DFT results

cubic ZnTe by AMSET without the carriers' screening of phonons (r²SCAN's bands fitted to HSE06's, with spin-orbit coupling) → electrical conductivity σ calculated with AMSET for 10¹⁹ cm⁻³ electron doping at 600 K 266 S/cm, electron mobility at n = 10¹⁹ cm⁻³ and 600 K (AMSET) 166 cm² V⁻¹ s⁻¹